Sc2GaN3 (space group #47) was studied in GGA-PBEsol, where its Debye temperature from elastic constants equals 783.4 K. Within SG4, SrCaNCl (space group #164) is found to have a formation energy of -1.45 eV per atom.